Calculations on neutral antisite Se on the Ag sublattice in a sheet of AgSeO3 (20-atom simulation cell) with BLYP yield a vacuum work function of 5.35 eV.
With PBEsol, we obtain for Be4FeSi (F-43m, cubic) (remark: doubtful) a static dielectric constant κ of 52.5.